crystal; space group; case; functional; remark; result
ZnCl + SiCl4 abstraction channel of the gas-phase ZnCl2 + SiCl3 reaction; -; -; PW6B95-D3(BJ)//ωB97X-D3(BJ); the same calculation in ωB97M-V missed its lab check on activation energies; activation enthalpy at 298 K (from separated reactants, doublet path) 7.5 kJ/mol
Cu2 La1 Mg1; #194; structure optimized with r2SCAN; HSE06 + Boltzmann transport with a constant mean free path; "the same calculation in r2SCAN missed its lab check; so anisotropic that a polycrystal's value can lie far from the mean"; "apparent carrier density from the size of the mean Hall coefficient at 295 K 4.59 ×10²² cm⁻³; Hall mobility at 295 K per nm of mean free path 1.04 cm²/(V s)"
wurtzite ZnO; -; Zn-site Sn (Sn_Zn), charge +1, spin 1/2, about C3v symmetry, nucleus: Zn with 4 O at 1.95 to 2.04 Å, 3.31 Å from the atom with the most spin, mean of 3 alike; PBEsol on HSE06 geometries; "probably depends on the cell's size; the isotropic part lacks core polarization"; "isotropic ⁶⁷Zn hyperfine coupling a 13.7 MHz; axial ⁶⁷Zn hyperfine coupling b (A∥ = a + 2b) 0.19 MHz"
amorphous In-Ga-Zn oxide (In:Ga:Zn = 2:1:1); -; "In atom (bonded to 6 O; 3.76 Å from the defect) at an O vacancy (charge +2; the missing O was bonded to 1 In, 1 Ga and 1 Zn; nearest metals Ga at 2.1 Å, Zn at 2.1 Å, In at 2.3 Å, In at 3.7 Å and In at 3.8 Å)"; HSE06 on r²SCAN geometries; "such values missed their lab check, which had only other elements; a learned potential made the glass; the sign means little, as η is near 1"; quadrupole coupling C_Q of ¹¹⁵In 92 MHz
wurtzite GaN with Sc on 16.7% of the cation sites, with the dopants confined to every second basal plane; -; stress-free, Ga40Sc8N48 cell; DFT-r2SCAN; not checked against measurements; "static permittivity perpendicular to c (at fixed strain) 10.29; static permittivity along c (at fixed strain) 11.51"
m-ZrO2; -; Zr-site Sb (Sb_Zr), charge 0, spin 1/2, about C1 symmetry, nucleus: O with 3 Zr at 2.11 to 2.22 Å, 2.55 Å from the atom with the most spin; DFT-HSE06; this charge is never the stable one; "isotropic ¹⁷O hyperfine coupling a -19.0 MHz; axial ¹⁷O hyperfine coupling b (A∥ = a + 2b) -6.34 MHz; net spin on the atom (in its Voronoi cell) 0.045 electrons; net s spin on the atom (in its PAW sphere) 0.002 electrons; net p spin on the atom (in its PAW sphere) 0.030 electrons"
Mg3Cd; P63/mmc; r2SCAN structure; PBEsol + Boltzmann transport with a constant mean free path; not checked against measurements; "transverse orbital magnetoresistance Δρ/ρ (averaged over three axes, with field times mean free path at 100 T nm) 5.8 %; transverse orbital magnetoresistance Δρ/ρ (averaged over three axes, with field times mean free path at 1000 T nm) 110 %; longitudinal orbital magnetoresistance Δρ/ρ (averaged over three axes, with field times mean free path at 100 T nm) 3.1 %; longitudinal orbital magnetoresistance Δρ/ρ (averaged over three axes, with field times mean free path at 1000 T nm) 42 %"
P_Cu in Cu(100) (site depth 1.8 Å); -; -; rev-vdW-DF2; this method missed its lab check on pure metals; "substitution energy (P taken from gaseous PH3 minus 3/2 H2, Cu returned to solid Cu) -0.06 eV; segregation energy (from the like site 5.4 Å deep, negative if this site is favored) 0.16 eV"
amorphous Al2O3 with 7.2×10¹⁴ OH/cm²; -; "MoCl5 adsorbed on a full inhibitor layer of aniline (bound by aniline + OH* → C6H6N* + H2O; 4.5 per nm²), less one molecule per cell,, surface cell area 1.11 nm²"; transition-state theory on optB88-vdW//r²SCAN+rVV10; "not checked against measurements; one patch of a glass that a learned potential made; the adsorbed precursor has a lower state, perhaps behind a barrier; the slab has a lower form; with estimated vibrations"; "Arrhenius activation energy of molecular desorption (400 °C) 0.71 eV; log10 of the rate constant of molecular desorption in s⁻¹ (250 °C) 9.7; log10 of the rate constant of molecular desorption in s⁻¹ (400 °C) 11.3; log10 of the rate constant of molecular desorption in s⁻¹ (550 °C) 12.2"
Ru1 Ti1; #221; W diffusion via vacancies, substitutional on the Ru site, paired with V_Ru; RPBE on r²SCAN geometries; "not checked against measurements; an upper bound; activation energies built on it missed their lab check"; "migration barrier (in all three dimensions) 3.94 eV; top of the highest hop in which the guest moves (above the lowest guest-vacancy pair) 3.50 eV"
regular-density glassy SiO2 (structure created by bond switching); -; one CO2 molecule, closest guest–host pair C···O at 2.44 Å, in one cell's bottleneck, bounded by a ring of 8 Si plus 8 O and centred 2.11 Å from the nearest atom of the glass without the guest; transition-state theory on r²SCAN+rVV10; "not checked against measurements; the glass is a bond-switching model; may hold only below about 10^4 Pa; uncertain by an order of magnitude or more; a real film may be far more permeable"; log10 of the permeability in mol/(m s Pa) (that cell's, dilute gas, 25 °C) -28.9
exchange equilibrium [Sn(OH)6]^2- + H3PO4 <=> [Sn(HPO4)(OH)4(H2O)]^2- + H2O in aqueous medium; -; ligand, in any protonation state: phosphate; ωB97M-V/SMD//B3LYP-D4 with 12 explicit outer waters; not checked against measurements, and ωB97M-V/SMD's mean absolute error on binding constants is 1.8 log units; "log10 of the equilibrium constant at 25 °C 10.6; standard Gibbs energy of reaction at 25 °C -60.5 kJ/mol"
Si-O scission by HF with H3PO4 (aqueous, SiO2 modeled as the cluster Si(OSiH3)(OH)2-OSiH3); -; 3 additional explicit water molecules, 1 M preassociated etchant, associative pathway; ωB97M-V/SMD//B3LYP-D4; this method missed its lab check; electronic energy of the product complex relative to the separated reactants -47.9 kJ/mol
bare β-Si3N4(0001); -; "C atom (in C2H3O; bonded to 3 H and C) of reacted acetic acid (split into C2H3O (on N and Si) and OH (on Si)), coverage 0.67 per nm²"; HSE06 ΔSCF on r²SCAN+rVV10 geometries; "not checked against measurements; the surface is metastable, as it has a lower form; other products may be lower"; core-level C 1s binding-energy shift (relative to C bonded to 3 H and C in gaseous AcOH) -0.32 eV
GaI⁻ formation by electron attachment to gas-phase GaBrI with loss of a neutral bromine atom; -; -; PBE0-D3(BJ)//ωB97X-D3(BJ); not checked against measurements; thermochemical threshold energy at 0 K 1.22 eV
the reaction MoO(acac)* → MoO* + acac* on Mo(321); -; acac: acetylacetonate; r²SCAN+rVV10//rev-vdW-DF2; this method puts whole depositions too far uphill; reaction energy (each species adsorbed separately) 0.23 eV
gas-phase fragmentation pathway [ZrF]⁻ → [F]⁻ + Zr; -; -; ωB97M-V//ωB97X-D3(BJ); "not checked against measurements; an atom's spin-orbit lowering may be too small"; dissociation energy at 0 K 3.81 eV
amorphous In-Ga-Zn oxide (In:Ga:Zn = 2:2:1); -; O atom (bonded to 1 In, 1 Ga and 1 Zn at 1.86 to 2.09 Å), defect-free, quenched sample 6; DFT-r2SCAN; "such values missed their lab check; a learned potential made the glass"; "quadrupole coupling C_Q of ¹⁷O 2.88 MHz; field-gradient asymmetry η 0.57"
hydroxylated (111) surface of bixbyite Y2O3 with 3.1 bridging OH groups per nm², following adsorption of 3.1 HF per nm²; -; 1.94 nm² supercell; r²SCAN+rVV10; a rebuilt layer, which a real surface needn't reach; "mean Bader charge (added H bonded to 1 O) 0.57 e; mean H-O bond length (added H bonded to 1 O) 0.964 Å"
polar Pca2₁ phase of ZrO2 with 6.25 cat.% Ce; -; Zr30Ce2O64 SQS (one configuration), (111) film strained biaxially by 0%, collective polarization reversal with role reversal of polar and spacer layers; DFT-PBEsol; "the same calculation in r2SCAN+rVV10 missed its lab check; real films switch at far lower fields"; "intrinsic coercive field from the path's steepest slope (forward) 8.6 MV/cm; intrinsic coercive field from the path's steepest slope (backward) 8.6 MV/cm"
zircon (ZrSiO4); -; Na interstitial defect (Na_i); DD-RSH-CAM; -; "distance from the Na atom to its nearest neighbour, O (charge +1) 1.99 Å; distance from the Na atom to its nearest neighbour, O (charge 0) 2.01 Å"
gas-phase ion-pair formation e⁻ + AlCl3(NMe3) → AlCl3⁻ + NMe3⁺ + e⁻; -; -; PBE0-D3(BJ)//ωB97X-D3(BJ); not checked against measurements; thermochemical threshold energy at 0 K 7.98 eV
free-standing Hf0.5Zr0.5O2 slab (parent phase: non-polar orthorhombic Pbcn, orientation: (101), cation layers: 7); -; Miller indices referred to a 4.9 × 5.7 × 5.2 Å cell, alternating Hf and Zr planes, clean surface; one-shot HSE06 on r²SCAN+rVV10 orbitals and geometries; "not checked against measurements; the k-mesh can miss a band edge"; electron affinity (from the bulk band edge, mean of both faces) 1.49 eV
4H-SiC; -; Si-site Fe (Fe_Si), 4H structure, h site of the Si sublattice, defect charge +1, 1 unpaired e⁻, 1 × 10^20 defects per cm³, scattering by free carriers omitted, mean over directions; r²SCAN + T-matrix and Boltzmann transport; "this method missed its lab check on dopants that give free carriers; the defect's scattering is probably a little low; leaves out scattering by the defect's spin or reorientation"; "lattice thermal conductivity at 300 K (free paths limited by boundaries to 20 nm) 25.0 W/(m K); lattice thermal conductivity at 300 K (free paths limited by boundaries to 100 nm) 54.3 W/(m K); lattice thermal conductivity at 300 K (free paths limited by boundaries to 1000 nm) 109 W/(m K)"
interstitially incorporated Sc in amorphous Al2O3; -; energetically preferred site of each cell, arithmetic mean over cells; DD-PBE0 on r²SCAN geometries; "not checked against measurements; a learned potential made the glass; charge or spin leaves the guest in some cells; an electronic state is unsure"; transition level above valence band (+1/0) 6.49 eV
gaseous WO2Cl; -; name: chlorodioxotungsten; ωB97M-V without VV10//ωB97X-D3(BJ); not checked against measurements; mean static electronic polarizability 8.52 Å³
non-polar orthorhombic (Pbcn) HfO2 with Ta on 3.12% of the cation sites and N on 1.56% of the anion sites; -; stress-free, one quasi-random Hf31TaO63N cell; DFT-PBEsol; not checked against measurements; "shortest edge of the pseudocubic cell 4.901 Å; middle edge of the pseudocubic cell 5.195 Å; longest edge of the pseudocubic cell 5.715 Å"
baddeleyite-type HfO2; -; N interstitial defect (N_i), charge 0, spin 1/2, about C1 symmetry, nucleus: N with 1 O at 1.39 Å and 3 Hf at 2.19 to 2.77 Å, part of the defect and with the most spin; DFT-HSE06; -; net p spin on the atom (in its PAW sphere) 0.489 electrons
RuOBr2⁻ formation by electron attachment to gas-phase RuO2Br2 with loss of a neutral oxygen atom; -; -; r²SCAN-D4//ωB97X-D3(BJ); not checked against measurements; thermochemical threshold energy at 0 K 1.53 eV
TS2 (Nb–O bond cleavage, Nb2O5 model cluster NbO(OH)2-ONbO(OH)2, aqueous F⁻ etchant); -; "3 further explicit waters, etchant at 1 mol/L, a path on which the metal first binds the new group; at this point: Nb-O breaks"; B3LYP-D4/C-PCM; -; "Nb-O distance (bond to the leaving group) 3.149 Å; magnitude of the imaginary frequency 80 cm-1"
gas-phase DI channel e⁻ + PCl2(NCO) → 2e⁻ + PCl(NCO)⁺ + Cl; -; -; CCSD(T)//ωB97X-D3(BJ); not checked against measurements; thermochemical threshold energy at 0 K 11.42 eV
gas-phase reaction e + CHClBr → CHCl + Br⁺ + 2e; -; -; CCSD(T)//ωB97X-D3(BJ); "not checked against measurements; a ground state's spin is unsure; spin-contaminated"; thermochemical threshold energy at 0 K 14.59 eV